Simulation summary

[r2SCAN on r2SCAN+rVV10 geometries] OH-terminated α-cristobalite SiO₂(101) bearing 4.9 single Si–OH groups per square nanometer, C atom (in C7H11Ru; bonded to 3 C and Ru; one of 2 alike) of the adsorbed product of the step O-H* + Ru(EtCp)(dmpd) → O-Ru(dmpd)* + EtCpH (dmpd = 2,4-dimethylpentadienyl), coverage 0.61 per nm² (remark: the product may have lower forms): Bader charge on C in the ground state = -0.09 e, Bader charge of C with the core hole (hole charge included) = -1.18 e, core-hole-induced increase in the adsorbate's Bader electron count (overestimates CT) = 0.18, initial-state ΔBE(C 1s) range across like atoms (max − min) = 0.18 eV